{"compound": "diamond cubic Si", "system": "Zn-C pair (ZnSi–CSi), charge 0, spin 1, about C3v symmetry, nucleus: Si with 4 Si at 2.35 to 2.37 Å, 3.86 Å from the atom with the most spin, mean of 6 alike", "method": "r2SCAN on HSE06 geometries", "∫(ρ↑ − ρ↓) dV over the atom's Voronoi cell [electrons]": 0.035}